DFT results

initially clean Cu(110) with 11.2 Cl atoms added per nm², recoil ejection of Cl from the surface, 0.72 nm² slab at 0 K, outermost Cl with 2 bonds to substrate Cu, launched at 4.817 eV along the outward normal, single run by r2SCAN molecular dynamics => sphere-integrated magnetic moment on the Cl after 10.17 fs 0.00 μB, sphere-integrated magnetic moment on the Cl after 21.81 fs 0.00 μB, sphere-integrated magnetic moment on the Cl after 34.98 fs 0.00 μB, sphere-integrated magnetic moment on the Cl after 49.89 fs 0.26 μB, sphere-integrated magnetic moment on the Cl after 66.52 fs 0.35 μB, sphere-integrated magnetic moment on the Cl after 84.66 fs 0.36 μB